When Cd$_{4}$S$_{5}$Te$_{2}$Zn$_{3}$ in #160 (at 1.5 GPa) is calculated with HISS, the computed E$_{g}$ is 0.82 eV.
We ran HSE06 on Ag$_{4}$CaMg$_{2}$ in #139 and found that its computed E$_{g}$ is 0.00 eV.
When In$_{4}$Pt in #221 (on the lattice of CoIn4) is calculated with LAK, the computed E$_{g}$ is 0.00 eV.
We ran r²SCAN+D3(BJ) on As$_{4}$Br$_{4}$S$_{3}$Se in #8 and found that its computed E$_{g}$ is 1.48 eV.